First-principles data

When cubic perovskite lead titanate (external pressure of 4 GPa) is calculated with PBEsol, the hole effective mass mh* harmonically averaged over directions is 0.406 m0.
When monoclinic ZrPtS₄ [P2/m] is calculated with GW (G₀W₀@PBE), the calculated minimum vertical band gap is 1.378 eV.